r2SCAN+rVV10 run on bare Ru(0001), tricarbonyl(trimethylenemethane)ruthenium adsorbed on a full inhibitor layer of 1-hexyne (bound by BuCCH → C6H9* + ½ H2; 6.3 per nm²), 1.57 nm² cell finished: shortest distance from the molecule's O to an inhibitor's H = 2.69 Å, height of the precursor's Ru above the undisturbed layer's top heavy atom = 3.8 Å, net Bader charge of the adsorbed molecule = -0.01 e
r2SCAN+rVV10 run on bare Mo(110), Mo(CO)6 adsorbed on a full inhibitor layer of butanethiol (bound by BuSH → C4H9S* + ½ H2; 5.9 per nm²), 1.54 nm² cell finished: shortest distance from the molecule's O to an inhibitor's H = 2.63 Å, height of the precursor's Mo above the undisturbed layer's top heavy atom = 3.9 Å, net Bader charge of the adsorbed molecule = -0.09 e
r2SCAN+rVV10 run on clean W(110), Hf(NO3)4 adsorbed on a full inhibitor layer of (dimethylamino)trimethylsilane (bound by SiMe3(NMe2) → SiC5H14N* + ½ H2; 2.0 per nm²), 1.48 nm² supercell (remark: the adsorbed precursor is ionized, so this holds only at about one per cell) finished: shortest distance from the molecule's O to an inhibitor's H = 2.25 Å, height of the precursor's Hf above the undisturbed layer's top heavy atom = 2.1 Å, net Bader charge of the adsorbed molecule = -0.66 e
r2SCAN+rVV10 run on clean Cu(111), RuO4 adsorbed on a full inhibitor layer of methanethiol (bound by MeSH → CH3S* + ½ H2; 6.1 per nm²), 1.48 nm² supercell (remark: the adsorbed precursor is ionized, so this holds only at about one per cell) finished: shortest distance from the molecule's O to an inhibitor's H = 2.40 Å, height of the precursor's Ru above the undisturbed layer's top heavy atom = 2.3 Å, net Bader charge of the adsorbed molecule = -0.58 e